Task: estimate the HSE result for (O2)FeF6 [P-1].
Answer: theoretical lowest direct bandgap 2.79 eV

Task: estimate the HSE result for Eu2Hf2O7 [Fd-3m].
Answer: theoretical lowest direct bandgap 2.96 eV

Q: What does HSE give for MgTi3O6 [R-3]?
A: The theoretical lowest direct bandgap is 1.72 eV.

Q: What does GW (G0W0 from r2SCAN) give for Te2Se [P63mc]?
A: The theoretical lowest direct bandgap is 0.75 eV, the quasiparticle residue at the top of the valence band is 0.74, the Z factor at the conduction band edge is 0.76, the theoretical band gap including spin-orbit coupling is 0.34 eV and the theoretical lowest direct energy gap with spin–orbit effects is 0.41 eV.

Task: estimate the HSE result for Na3Ni3AsO8 [P-1].
Answer: theoretical lowest direct bandgap 1.76 eV

Task: estimate the HSE result for Cu2FeGeTe4 [I-42m].
Answer: theoretical lowest direct bandgap 1.15 eV

Task: estimate the r²SCAN result for AgZnAsO4 [I-4].
Answer: theoretical lowest direct bandgap 2.02 eV

Q: What does HSE give for C17H14Cu2I2NP [P-1]?
A: The theoretical lowest direct bandgap is 2.82 eV, the theoretical band gap including spin-orbit coupling is 2.68 eV and the theoretical lowest direct energy gap with spin–orbit effects is 2.74 eV.

Q: What does HSE give for Na2CaTiO4 [I-42m]?
A: The theoretical lowest direct bandgap is 5.42 eV and the theoretical band gap including spin-orbit coupling is 5.34 eV.

Task: estimate the HSE result for Cu2BeSnTe4 [I-4].
Answer: theoretical lowest direct bandgap 0.99 eV, theoretical band gap including spin-orbit coupling 0.53 eV and theoretical lowest direct energy gap with spin–orbit effects 0.74 eV

Q: What does HSE give for Am(BH4)2 [Fdd2]?
A: The theoretical lowest direct bandgap is 1.83 eV.

Task: estimate the HSE result for Fr2EuCl4 [I4/mmm].
Answer: theoretical lowest direct bandgap 2.61 eV and theoretical band gap including spin-orbit coupling 2.31 eV

Q: What does HSE give for Li5CrBr4Cl4 [Cmmm]?
A: The theoretical lowest direct bandgap is 3.30 eV.

Task: estimate the GW (G0W0 from r2SCAN) result for K2NiF6 [Fm-3m].
Answer: theoretical lowest direct bandgap 5.87 eV, quasiparticle residue at the top of the valence band 0.73 and Z factor at the conduction band edge 0.75

Task: estimate the HSE result for Sr4SiAs4 [P-43n].
Answer: theoretical lowest direct bandgap 1.73 eV and theoretical band gap including spin-orbit coupling 1.64 eV

Task: estimate the HSE result for MnPaBr6 [R-3].
Answer: theoretical lowest direct bandgap 3.16 eV

Task: estimate the HSE result for C7H10F6O3 [P21].
Answer: theoretical lowest direct bandgap 8.21 eV and theoretical band gap including spin-orbit coupling 7.91 eV

Q: What does HSE give for C5H7BrO2 [P212121]?
A: The theoretical lowest direct bandgap is 5.46 eV and the theoretical band gap including spin-orbit coupling is 5.27 eV.

Q: What does HSE give for La11Y5O24 [C2]?
A: The theoretical lowest direct bandgap is 4.82 eV and the theoretical band gap including spin-orbit coupling is 4.60 eV.

Task: estimate the r2SCAN+rVV10 result for C12H11IN2O [P-1].
Answer: theoretical lowest direct bandgap 3.26 eV and theoretical band gap including spin-orbit coupling 3.17 eV

Task: estimate the HSE result for InTiF4 [C2/c].
Answer: theoretical lowest direct bandgap 3.04 eV

Q: What does HSE give for Tl2Ni2US4 [C2/m]?
A: The theoretical lowest direct bandgap is 1.48 eV.

Task: estimate the r2SCAN+rVV10 result for Li2AgYBr6 [C2].
Answer: theoretical lowest direct bandgap 3.99 eV

Q: What does HSE give for YAtCl2 [C2/m]?
A: The theoretical lowest direct bandgap is 4.10 eV, the theoretical band gap including spin-orbit coupling is 3.24 eV and the theoretical lowest direct energy gap with spin–orbit effects is 3.40 eV.

Task: estimate the HSE result for Rb3Ca2PaS6 [C2/m].
Answer: theoretical lowest direct bandgap 3.53 eV, theoretical band gap including spin-orbit coupling 3.43 eV and theoretical lowest direct energy gap with spin–orbit effects 3.43 eV

Task: estimate the r2SCAN+U result for BaLuFe4O7 [P21].
Answer: theoretical lowest direct bandgap 1.78 eV

Task: estimate the r2SCAN+rVV10 result for NaCaScBr6 [P-31c].
Answer: theoretical lowest direct bandgap 3.60 eV

Task: estimate the HSE result for TlCaUCl6 [P-31c].
Answer: theoretical lowest direct bandgap 3.12 eV

Q: What does HSE give for SrGdAgTe3 [Cmcm]?
A: The theoretical lowest direct bandgap is 1.67 eV and the theoretical band gap including spin-orbit coupling is 1.19 eV.

Q: What does HSE give for SnNb2Te4 [P21/c]?
A: The theoretical lowest direct bandgap is 0.21 eV, the theoretical band gap including spin-orbit coupling is 0.13 eV and the theoretical lowest direct energy gap with spin–orbit effects is 0.18 eV.

Task: estimate the HSE result for Tl3PrPm2Te6 [C2/m] (remark: 4f levels left out).
Answer: theoretical lowest direct bandgap 1.80 eV, theoretical band gap including spin-orbit coupling 0.82 eV and theoretical lowest direct energy gap with spin–orbit effects 1.63 eV

Q: What does HSE give for Na3Bi2InS6 [C2/m]?
A: The theoretical lowest direct bandgap is 2.67 eV, the theoretical band gap including spin-orbit coupling is 1.88 eV and the theoretical lowest direct energy gap with spin–orbit effects is 2.13 eV.